Computed values

compound	symmetry	method	result
KPSSe3Sr	Pnma	r2SCAN+rVV10	formation energy -1.2 eV/atom
CsCuO2	Cmcm	r2SCAN+rVV10	density 4.44 g/cm³; energy above competing phases -55 meV/atom; cohesive energy 3.82 eV/atom